Simulation summary

the gas-phase reaction HfCp2Cl2 + cyclo[CH2SiH2CH2SiH2] → Hf(CH2SiH2CH2SiH2(cyclo[CHCHCHCHCH]))CpCl2, second reactant: a molecular model of a carbosilane ring of two Si; surface modeled: a low-k organosilicate
functional: ωB97M-V//ωB97X-D3(BJ)
remark: not checked against measurements
enthalpy of reaction at 298 K: 44.7 kJ/mol
Δ<sub>r</sub>G(100 °C, 1 bar): 103.4 kJ/mol
Δ<sub>r</sub>G(200 °C, 1 bar): 120.9 kJ/mol
Δ<sub>r</sub>G(300 °C, 1 bar): 138.5 kJ/mol
Δ<sub>r</sub>G(400 °C, 1 bar): 156.1 kJ/mol

vapor-phase ligand metathesis of SiHI<sub>2</sub>CH<sub>2</sub>CH<sub>3</sub> with Zn(C<sub>2</sub>H<sub>5</sub>)<sub>2</sub> giving SiI<sub>2</sub>(CH<sub>2</sub>CH<sub>3</sub>)<sub>2</sub> and ZnH(C<sub>2</sub>H<sub>5</sub>)
functional: PBE0-D3(BJ)//ωB97X-D3(BJ)
remark: not checked against measurements
enthalpy of reaction at 298 K: -43.5 kJ/mol

the gas-phase protolysis TiF4 + PH3 → Ti(PH2)F3 + HF
functional: ωB97M-V//ωB97X-D3(BJ)
remark: this method missed its lab check on transition metals' reaction enthalpies
enthalpy of reaction at 298 K: 149.1 kJ/mol
Δ<sub>r</sub>G(100 °C, 1 bar): 141.5 kJ/mol
Δ<sub>r</sub>G(200 °C, 1 bar): 139.4 kJ/mol
Δ<sub>r</sub>G(300 °C, 1 bar): 137.0 kJ/mol
Δ<sub>r</sub>G(400 °C, 1 bar): 134.5 kJ/mol

gas-phase ligand exchange Cu(iPr-amd) + SiCl4 → CuCl + SiCl3N(C(CH3)(NCH(CH3)2))(CH(CH3)2), iPr-amd: N,N'-diisopropylacetamidinate
functional: PW6B95-D3(BJ)//ωB97X-D3(BJ)
remark: not checked against measurements
enthalpy of reaction at 298 K: -64.8 kJ/mol